DFT results

amorphous InGaZnO4 (cooled at 270 K/ps), O atom (bonded to 1 In, 1 Ga and 2 Zn at 1.90 to 2.23 Å), defect-free, quenched sample 1 | r2SCAN meta-GGA (remark: such values missed their lab check; a learned potential made the glass) | ¹⁷O QCC (C_Q) -2.08 MHz | EFG tensor asymmetry 0.59